Simulation summary

CH adsorbed on the (111) facet of CoSi₂ with Si as the terminating layer by rev-vdW-DF2 -> d_min(C–Si), adsorbate C to surface Si 1.78 Å, d_min(C–Co), adsorbate C to surface Co 2.03 Å, C–H bond length in the adsorbate 1.09 Å